Computed values

Q: What does r²SCAN give for monoclinic Zn3Pt7 in C2/m?
A: The 5d-projected electron count per Pt site in the occupied bands is 9.1, the occupied Pt 5d band center relative to the Fermi level is -3.31 eV, the 3d-projected electron count per Zn site in the occupied bands is 10 and the occupied Zn 3d band center relative to the Fermi level is -7.21 eV.

Q: What does r2SCAN+rVV10 give for PbCd2Br6 in C2/m?
A: The 6s-projected electron count per Pb site in the occupied bands is 2.0, the occupied Pb 6s band center relative to the valence band maximum is -6.42 eV, the 6p-projected electron count per Pb site in the occupied bands is 1.4, the 4d-projected electron count per Cd site in the occupied bands is 10, the occupied Cd 4d band center relative to the valence band maximum is -7.56 eV and the 4p-projected electron count per Br site in the occupied bands is 5.5.

Task: estimate the r²SCAN result for orthorhombic IrRhY2Ge2 in Pmc2_1.
Answer: 4s-projected electron count per Ge site in the occupied bands 1.3, occupied Ge 4s band center relative to the Fermi level -9.32 eV, 4p-projected electron count per Ge site in the occupied bands 2.9 and occupied Ge 4p band center relative to the Fermi level -3.36 eV

Q: What does r²SCAN give for SrIrCu in Imma?
A: The 5d-projected electron count per Ir site in the occupied bands is 8.4, the occupied Ir 5d band center relative to the Fermi level is -2.53 eV, the 3d-projected electron count per Cu site in the occupied bands is 9.8 and the occupied Cu 3d band center relative to the Fermi level is -3.11 eV.

Task: estimate the r2SCAN+rVV10 result for Pb3Bi2Po2S4 in R-3m.
Answer: 6s-projected electron count per Pb site in the occupied bands 1.9, occupied Pb 6s band center relative to the valence band maximum -7.37 eV, 6p-projected electron count per Pb site in the occupied bands 1.5, 6s-projected electron count per Bi site in the occupied bands 2.0, occupied Bi 6s band center relative to the valence band maximum -10.55 eV and 6p-projected electron count per Bi site in the occupied bands 2.5

Q: What does r²SCAN give for Cu2Au4Al in I4/mmm?
A: The 3d-projected electron count per Cu site in the occupied bands is 9.8, the occupied Cu 3d band center relative to the Fermi level is -2.70 eV, the 5d-projected electron count per Au site in the occupied bands is 9.7, the occupied Au 5d band center relative to the Fermi level is -4.93 eV, the 3p-projected electron count per Al site in the occupied bands is 2.7 and the occupied Al 3p band center relative to the Fermi level is -4.53 eV.

Q: What does r²SCAN give for Au2GaBi in Pmmn?
A: The 5d-projected electron count per Au site in the occupied bands is 9.6, the occupied Au 5d band center relative to the Fermi level is -5.02 eV, the 4s-projected electron count per Ga site in the occupied bands is 1.5, the occupied Ga 4s band center relative to the Fermi level is -6.33 eV, the 4p-projected electron count per Ga site in the occupied bands is 2.1 and the occupied Ga 4p band center relative to the Fermi level is -3.79 eV.

Q: What does r2SCAN+rVV10 give for tetragonal BiZr2Ca2Sb in P4mm?
A: The 5s-projected electron count per Sb site in the occupied bands is 1.6, the occupied Sb 5s band center relative to the Fermi level is -9.75 eV, the 5p-projected electron count per Sb site in the occupied bands is 4.4 and the occupied Sb 5p band center relative to the Fermi level is -2.97 eV.

Task: estimate the r2SCAN+U+rVV10 result for triclinic FeMn5MgO12 in P1.
Answer: 3d-projected electron count per Mn site in the occupied bands 4.8, occupied Mn 3d band center relative to the valence band maximum -4.62 eV, 3d-projected electron count per Fe site in the occupied bands 5.6, occupied Fe 3d band center relative to the valence band maximum -6.37 eV, 2p-projected electron count per O site in the occupied bands 5.0 and occupied O 2p band center relative to the valence band maximum -3.83 eV

Task: estimate the r²SCAN result for Li3HF2 in P3m1.
Answer: 1s-projected electron count per H site in the occupied bands 1.6, occupied H 1s band center relative to the valence band maximum -0.76 eV, 2p-projected electron count per F site in the occupied bands 5.8 and occupied F 2p band center relative to the valence band maximum -3.88 eV

Task: estimate the r²SCAN result for PbTi2C MAX phase.
Answer: 3d-projected electron count per Ti site in the occupied bands 2.8, occupied Ti 3d band center relative to the Fermi level -2.56 eV, 6s-projected electron count per Pb site in the occupied bands 1.6, occupied Pb 6s band center relative to the Fermi level -9.19 eV, 6p-projected electron count per Pb site in the occupied bands 2.8 and 2p-projected electron count per C site in the occupied bands 3.4

Q: What does r²SCAN give for cubic ZnCu2O4 in Fd-3m?
A: The 3d-projected electron count per Cu site in the occupied bands is 8.9, the occupied Cu 3d band center relative to the valence band maximum is -3.65 eV, the 3d-projected electron count per Zn site in the occupied bands is 9.9, the occupied Zn 3d band center relative to the valence band maximum is -4.96 eV, the 2p-projected electron count per O site in the occupied bands is 5.1 and the occupied O 2p band center relative to the valence band maximum is -3.36 eV.

Q: What does r2SCAN+rVV10 give for monoclinic Zn3AsICl2 in Pm?
A: The 3d-projected electron count per Zn site in the occupied bands is 10, the occupied Zn 3d band center relative to the valence band maximum is -6.92 eV, the 4s-projected electron count per As site in the occupied bands is 1.8, the occupied As 4s band center relative to the valence band maximum is -10.56 eV, the 4p-projected electron count per As site in the occupied bands is 4.6 and the occupied As 4p band center relative to the valence band maximum is -2.05 eV.

Task: estimate the r²SCAN result for hexagonal Zn4Ni3 in P6_3/m.
Answer: 3d-projected electron count per Ni site in the occupied bands 9.1, occupied Ni 3d band center relative to the Fermi level -1.62 eV, 3d-projected electron count per Zn site in the occupied bands 10 and occupied Zn 3d band center relative to the Fermi level -7.54 eV

Task: estimate the r2SCAN+rVV10 result for C13H10FNO in P-1.
Answer: 2p-projected electron count per C site in the occupied bands 2.8, occupied C 2p band center relative to the valence band maximum -4.85 eV, 1s-projected electron count per H site in the occupied bands 0.7, occupied H 1s band center relative to the valence band maximum -6.01 eV, 2p-projected electron count per O site in the occupied bands 4.7 and occupied O 2p band center relative to the valence band maximum -3.12 eV

Task: estimate the r2SCAN+U result for K2TlUCl6 in C2/m.
Answer: 5f-projected electron count per U site in the occupied bands 3.2, occupied U 5f band center relative to the valence band maximum -0.18 eV, 3p-projected electron count per Cl site in the occupied bands 5.5 and occupied Cl 3p band center relative to the valence band maximum -4.14 eV